Simulation summary

At the DFT (PBE) level, ordered Mg0.5Zn0.5 (P6_3/mmc) shows a theoretical band gap of 0.00 eV. In the lab, Mg0.5Zn0.5 (oP4 (AuCd type), Pmma) shows a band gap of 0 eV (a metal, no gap).
At the HSE06@PBE level, Hf2Li6O7 (C2/c) shows a theoretical band gap of 5.94 eV.
At the DFT (PBEsol) level, ordered Ga0.75Al0.25As (P3m1) (+1.5% biaxial strain parallel to (0001)) shows a theoretical band gap of 0.48 eV. Experiment gives Ga0.75Al0.25As (alloy, F-43m) a band gap of 1.81 eV (film, 300 K, direct, reflectivity).
According to DFT (PBE), TiZr2HfO8 (Cm) (+0.75% biaxial strain parallel to (010)) has a theoretical band gap of 2.86 eV.